Simulation summary

harmonic transition-state theory on RPBE//rev-vdW-DF2 run on reaction Ru(CH3)Cp(CO)2* → Ru(CH3)Cp(CO)* + CO* on Ru(0001) precovered with 1.9 (Cp) per nm², A = 1.59 nm² (remark: may be too fast, as any rise to the separated fragments isn't counted; the reactant is unbound in this method, so this means little) finished: log₁₀ of the forward rate constant kf (s⁻¹) at 200 °C = 13.0, log₁₀ of the forward rate constant kf (s⁻¹) at 300 °C = 13.1, log₁₀ of the forward rate constant kf (s⁻¹) at 400 °C = 13.1
harmonic transition-state theory on r2SCAN+rVV10//rev-vdW-DF2 run on CH2C(C)CH2* → CH2CC* + CH2* on Al-terminated NiAl(100) (remark: the same calculation in rev-vdW-DF2 missed its lab check on barriers) finished: log₁₀ of the forward rate constant kf (s⁻¹) at 200 °C = -6.7, log₁₀ of the forward rate constant kf (s⁻¹) at 300 °C = -3.1, log₁₀ of the forward rate constant kf (s⁻¹) at 400 °C = -0.6, base-10 logarithm of the per-site reverse rate constant in s⁻¹ at 300 °C and unit coverages = -2.8